Simulation summary

rocksalt tin selenide by DFT-r2SCAN (remark: doubtful: it includes the strain energy of another functional's geometry) -> energy of formation -0.42 eV/atom; vs experimental value: SnSe (Pnma): formation enthalpy -88.7 kJ/mol (298.15 K)
ordered Si<sub>0.25</sub>Ge<sub>0.75</sub>O<sub>2</sub> (C2) by DFT-PBEsol -> energy of formation -1.90 eV/atom
palladium diselenide (Pa-3) by DFT (LDA) (remark: doubtful: it includes the strain energy of another functional's geometry) -> energy of formation -0.31 eV/atom
MnMoN2 (P63/mmc) by DFT-PBE (remark: doubtful: it includes the strain energy of another functional's geometry) -> energy of formation -0.40 eV/atom
ordered InSe<sub>0.5</sub>S<sub>0.5</sub> (P3m1) by DFT (LDA) -> energy of formation -0.54 eV/atom
Sn2SSe2Te (Pm), sheet, 1 layer by rev-vdW-DF2 -> energy of formation -0.22 eV/atom
MoAlGe (P3<sub>2</sub>12) by DFT-PBE -> energy of formation -0.23 eV/atom
ordered Sn<sub>0.5</sub>Si<sub>0.25</sub>Ge<sub>0.25</sub>O<sub>2</sub> (Cmmm) by DFT-PBEsol -> energy of formation -1.95 eV/atom